Computed values

Q: What does HSE give for an N atom (bonded to 1 Al at 1.89 Å and 3 Ga at 1.93 to 1.98 Å; 3.2 Å from the defect's centre; 1.0 Å into the Al0.25Ga0.75N from the interface at the Ga face (0001) of GaN) at an N vacancy (charge -1; 1.0 Å into the Al0.25Ga0.75N from the interface at the Ga face (0001) of GaN) in a stack of coherently strained Al<sub>0.25</sub>Ga<sub>0.75</sub>N on GaN(0001) (remark: one small model of the interface; the alloy is an ordered stand-in)?
A: The IAO partial charge on N in the ground state is -0.91 e.

Q: What does HSE give for an N atom (bonded to 4 Ga at 1.95 to 1.97 Å; 3.2 Å from the defect's centre; 3.4 Å into the GaN from the interface) at an N vacancy (charge +1; 4.4 Å into the GaN from the interface) in a stack of SiO<sub>2</sub> layer on the (1-100) surface of GaN (remark: one small model of the interface)?
A: The IAO partial charge on N in the ground state is -0.84 e.

Task: estimate the HSE result for an added N atom (bonded to 1 H at 1.02 Å and 2 Si at 1.69 to 1.74 Å; 0.2 Å into the amorphous Si4O5N2 from the interface) at an O vacancy with added NH (charge 0; 0.2 Å into the amorphous Si4O5N2 from the interface) in a stack of Si4O5N2 on Si(001) (remark: one small model of the interface).
Answer: IAO partial charge on N in the ground state -1.03 e